## ZnHfN2 (space group P3m1, trigonal), temperature: 600, carriers: electrons, doping: 19
r2SCAN meta-GGA results
second-best-axis μn at 600 K computed with AMSET: 10 cm² V⁻¹ s⁻¹
fraction of electron scattering due to polar phonons in the pure crystal at 600 K: 86 %
intrinsic electron–polar-phonon scattering rate at 600 K: 182.2 per ps
electron mobility at n = 10¹⁹ cm⁻³ and 600 K (AMSET): 7 cm² V⁻¹ s⁻¹
n-type electrical conductivity from AMSET at a carrier density of 10¹⁹ cm⁻³ and T = 600 K: 11 S/cm
AMSET power factor at 600 K and optimal electron doping along the most favourable axis: 34.5 μW/(cm K²)